First-principles data

Sr3Zn2As4 in C2/m, No. 12 was studied in r2SCAN+rVV10, where its magnetic moment equals 0.00 μB per atom.